DFT results

Formula	Space group	System	Functional	Mean electron mass [m_e]
tetragonal GeS2	I-42d	-0.5% biaxial strain in the (110) plane	GGA-PBEsol	0.81